DFT results

[r2SCAN with semicore states] InGaZnO4 (amorphous, low density, 5.53 g/cm³), In atom (bonded to 6 O at 2.06 to 2.30 Å), pristine structure from quench run 8 (remark: such values missed their lab check, which had only other elements; a learned potential made the glass): QCC C_Q for In-115 = -216 MHz